DFT results

compound, case, functional, remark, mean H-N ICOHP for added H bonded to 1 N [eV], average H–N ICOBI of added H atoms coordinated to 1 N
"β-Si3N4(10-10) (4.5 NH2 nm⁻², 4.5 NH nm⁻²) covered with 3.0 nm⁻² of adsorbed HF", 1.32 nm² slab cell, r2SCAN+rVV10, from a provisional projection, -9.04, 0.88